Simulation summary

Formula  Case  Method  Remark  Onset of the O K-edge absorption (where the cross-section reaches 0.25 Mb) [eV]  Centroid of the O K-edge absorption (over 528 to 548 eV) [eV]  Peak energy of the O K-edge absorption (1st of 3 peaks) [eV]  Peak energy of the O K-edge absorption (2nd of 3 peaks) [eV]  Peak energy of the O K-edge absorption (3rd of 3 peaks) [eV]
InGaZnO₄ with an amorphous structure  O atom (neighbours Ga at 1.83 Å (which has 5 O), In at 2.08 Å (6 O), In at 2.25 Å (6 O)), pristine, quenched model 3, 1 eV broadening, energies calibrated against the measured ZnO peak  LAK with a full core hole on r²SCAN geometries  such values missed their lab check; a learned potential made the glass  531.20  538.61  533.8  540.2  542.6